α-cristobalite SiO2(101) with a single-silanol surface concentration of 4.9 × 10¹⁴ cm⁻², reaction Mg-O-H* + GaMe3 → Mg-O-GaMe2* + CH4 (next cycle's ligand exchange; following O-H* + MgCp2 → O-Mg(C5H5)* + CpH and then O-Mg(C5H5)* + H2O → O-Mg(OH)* + CpH; the grafted Mg is bonded to two O and one OH of the surface), 1.63 nm² surface cell / HSE06-D3(BJ)//r2SCAN+rVV10 (remark: the starting surface has a lower form) / slab LUMO energy relative to vacuum after the reaction step (any gaseous product removed): -1.40 eV
hydroxylated α-Al2O3(0001), with 5.1 terminal OH and 5.1 bridging OH per nm², reaction O-H* + GaMe3 → O-GaMe2* + CH4 (first ligand exchange), 1.37 nm² cell / HSE06-D3(BJ)//r2SCAN+rVV10 / slab LUMO energy relative to vacuum after the reaction step (any gaseous product removed): -1.30 eV
otherwise H-covered Si(001)-2×1, with its top layer of Ge, reaction Ga(C2H5)2* → GaH(C2H5)* + C2H4(g) (β-hydride elimination; the group's β H atom goes to the Ga atom that bore the alkyl) at the two atoms of one dimer (Ge-Ga(C2H5)2 and Ge-H), 2.36 nm² cell / HSE06-D3(BJ)//r2SCAN+rVV10 (remark: its k-points omit Γ, so the gap may be too wide) / slab LUMO energy relative to vacuum after the reaction step (any gaseous product removed): -2.95 eV
β-Si3N4(0001) with 6.0 NH2 and 6.0 NH per nm², reaction N-H* + TiF4 → N-TiF3* + HF (first ligand exchange), 1.50 nm² cell / HSE06-D3(BJ)//r2SCAN+rVV10 / slab LUMO energy relative to vacuum after the reaction step (any gaseous product removed): -2.37 eV
H-terminated Ge(111) (one H per surface Ge atom), etch step (*Ge)SiF3 + HF(g) → *GeH + SiF4(g) (HF breaking the last Si-Ge back bond), 1.25 nm² supercell / HSE06-D3(BJ)//r2SCAN+rVV10 (remark: its k-points omit Γ, so the gap may be too wide) / lowest unoccupied energy level of the slab relative to vacuum after the reaction step and removal of any gaseous product: -3.05 eV
H-saturated Si(100)-2×1 (two H per dimer, one on each Si), reaction Si-H* + BMe3 → Si-BMe2* + CH4 (ligand exchange on a hydrogen-ended surface), 1.18 nm² surface cell / HSE06-D3(BJ)//r2SCAN+rVV10 (remark: its k-points omit Γ, so the gap may be too wide) / slab LUMO energy relative to vacuum after the reaction step (any gaseous product removed): -3.13 eV
clean bixbyite-type Y2O3(111), etch step *Y + *OH + HBr(g) → *Y-Br + H2O(g) (HBr turning OH into H2O; once the site has reacted with 1 HBr), 1.94 nm² supercell / HSE06-D3(BJ)//r2SCAN+rVV10 / lowest unoccupied energy level of the slab relative to vacuum after the reaction step and removal of any gaseous product: -2.39 eV